Q: What does RPBE//rev-vdW-DF2 give for CH$_3$O adlayer on Si-terminated NiSi$_2$(111) (1.15 nm² surface supercell) (remark: not checked against measurements)?
A: The adlayer formation energy per adsorbate at 0.9 nm⁻², from CH$_4$(g), H$_2$O(g) and H$_2$(g) is 0.43 eV, the adlayer formation energy per adsorbate at 2.6 nm⁻², from CH$_4$(g), H$_2$O(g) and H$_2$(g) is 0.45 eV, the adlayer formation energy per adsorbate at 4.3 nm⁻², from CH$_4$(g), H$_2$O(g) and H$_2$(g) is 0.54 eV, the adlayer formation energy per adsorbate at 6.1 nm⁻², from CH$_4$(g), H$_2$O(g) and H$_2$(g) is 0.63 eV, the adlayer formation energy per adsorbate at 6.9 nm⁻², from CH$_4$(g), H$_2$O(g) and H$_2$(g) is 0.71 eV and the adlayer formation energy per adsorbate at 7.8 nm⁻², from CH$_4$(g), H$_2$O(g) and H$_2$(g) is 0.77 eV.

Q: What does r2SCAN ΔSCF give for an In atom (neighbours O at 2.08, 2.08, 2.12, 2.24, 2.28 and 2.39 Å; nearest metal Ga at 3.01 Å) in low-density amorphous structure of InGaZnO$_4$ at 4.75 grams per cubic centimetre (quenched sample no. 2, free of defects) (remark: not checked against measurements; a learned potential made the glass)?
A: The In 3d BE shift vs. mean In BE of the defect-free film is -0.51 eV.

Task: estimate the detailed balance with unit sticking on rev-vdW-DF2 result for CH$_3$CHNC(CH$_3$)NC(CH$_2$)CH$_3$/δ-Ni$_2$Si(100) (Ni-terminated, axes b < a < c) (remark: this method missed its lab check on binding energies).
Answer: log10 k$_{des}$ (s⁻¹) at 200 °C -11.3, log10 k$_{des}$ (s⁻¹) at 300 °C -5.7 and log10 k$_{des}$ (s⁻¹) at 400 °C -1.7

Q: What does rev-vdW-DF2 give for SiI4 adsorbed on Si-terminated PtSi(011) (axes b < a < c) (remark: this method missed its lab check; a pose with a barely broken bond is lower; some starts fell apart, so it may be short-lived)?
A: The chemisorption or physisorption energy (negative if bound) is -0.72 eV and the reaction energy to form it from the gases HI, SiH$_4$ and H$_2$ is -3.38 eV.

Task: estimate the PBE0-D3(BJ) on r2SCAN+rVV10 geometries result for one Ar atom in amorphous SiO$_2$ (OH/Si = 1/6, modeled as Si$_{36}$O$_{75}$H$_6$) (guest in the most stable position of one cell, its centre 3.29 Å from the nearest atom of the empty glass, nearest guest–host pair Ar–O at 3.30 Å) (remark: not checked against measurements; the glass is a bond-switching model).
Answer: incorporation energy relative to the isolated gas species (negative if bound) -0.23 eV

Task: estimate the hybrid DFT (HSE06) result for C$_{O}$-H$_{i}$ in β-gallia (lowest-energy structure taken separately for each charge) (remark: its two charges lie on unlike sites or axes; not checked against measurements).
Answer: thermodynamic transition level ε(+3/+1) relative to the valence band maximum at a hydrostatic volumetric strain of -1.5% 2.335 eV, thermodynamic transition level ε(+3/+1) relative to the valence band maximum at a hydrostatic volumetric strain of +1.5% 2.342 eV, (+3/+1) charge transition level above the VBM at +2% biaxial strain in the (001) plane 1.972 eV, defect level E(+3/+1) − E$_v$, uniaxially stressed along [100] to -1% strain 2.453 eV and defect level E(+3/+1) − E$_v$, uniaxially stressed along [100] to +1% strain 2.222 eV

Task: estimate the r2SCAN+rVV10 result for wurtzite ZnO with Mg on 33.3% of the cation sites ((0001) film at +1% biaxial strain, one quasi-random Zn32Mg16O48 cell) (remark: the same calculation in HSE06 missed its lab check).
Answer: calculated VBM–CBM gap (counting any defect levels) 2.0 eV

Task: estimate the ωB97M-V//ωB97X-D3(BJ) result for gaseous AlMeBr2 (name: dibromo(methyl)aluminium).
Answer: ΔE$_{relax}$ (cation, neutral geometry → cation geometry) -0.70 eV

Q: What does rev-vdW-DF2 give for the reaction HI* → H* + I* on Al-terminated Al3Ta(110) (remark: this method missed its lab check; no saddle, as the path falls straight to the products; the top lies below the separated reactants or products)?
A: The ΔE$_{max}$ of the proposed path vs. adsorbed reactant is -0.02 eV and the E$_{max}$(proposed path) − E(gas-phase reactant) is -0.35 eV.

Q: What does r2SCAN-D4/SMD//B3LYP-D4 with no outer waters give for the aqueous conversion of [Cd(C5H7O2)(H2O)5]⁺ (pentagonal bipyramidal, singlet, ligand bound by 2 carbonyl O) to [Cd(C5H7O2)(H2O)3]⁺ (trigonal bipyramidal, singlet, ligand bound by 2 carbonyl O) (balanced by liquid water; ligand, in any protonation state: acetylacetonate) (remark: not checked against measurements)?
A: The standard-state Gibbs free energy change (25 °C) is -4.1 kJ mol⁻¹.

Task: estimate the r2SCAN-D4//ωB97X-D3(BJ) result for the gas-phase dissociative ionization e⁻ + GeOF2 → GeOF + F⁺ + 2 e⁻ (remark: not checked against measurements).
Answer: 0 K thermochemical threshold energy 21.95 eV

Q: What does DFT (r2SCAN) give for Zn on Al's site next to a vacancy of O in alpha-Al2O3 [R-3c] (charge +1)?
A: The O Bader charge (one atom, 4.5 Å from the defect center) is -1.68 e.